When Sn-for-Mo substitution in amorphous MoN (mean over sites) is calculated with r²SCAN (remark: not checked against measurements; a learned potential made the glass; only 2 sites gave a value; sites were chosen for an easy hop of the host's atom), the relative activation energy for vacancy hopping vs Mo (barrier difference less binding) is -1.88 eV.
We ran RPBE on r2SCAN geometries on Sn-for-Mo substitution in amorphous Mo₂C (mean over sites) (remark: not checked against measurements; a learned potential made the glass; some hops differ from the host atom's; only 2 sites gave a value; sites were chosen for an easy hop of the host's atom) and found that its relative activation energy for vacancy hopping vs Mo (barrier difference less binding) is -1.05 eV.
We ran r²SCAN on Bi on Mo's site in amorphous Mo2C (mean over sites) (remark: not checked against measurements; a learned potential made the glass; some hops end in hardly any well; some hops differ from the host atom's; only 2 sites gave a value; sites were chosen for an easy hop of the host's atom) and found that its relative activation energy for vacancy hopping vs Mo (barrier difference less binding) is -1.52 eV.